Simulation summary

* 6H-silicon carbide (P6$_{3}$mc, no. 186), started as P63mc: PBE (remark: doubtful: it includes the strain energy of another functional's geometry) energy relative to the R3m phase -644.1 meV atom⁻¹